| Compound | Case | Method | Remark | Quadrupole interaction constant C_Q of the ⁷¹Ga nucleus [MHz] |
|---|---|---|---|---|
| InGaZnO4 in a low-density amorphous state at 5.24 g/cm³ | Ga atom (bonded to 4 O; 3.96 Å from the defect) at interstitial H (charge -1; as H on metal; nearest metals In at 1.8 Å, In at 2.8 Å, Ga at 3.0 Å, Zn at 3.2 Å and In at 3.3 Å) | HSE06 on r²SCAN geometries | such values missed their lab check; a learned potential made the glass; usually not the lowest form at this charge; includes a lasting rearrangement of the glass; the sign means little, as η is near 1 | -19.8 |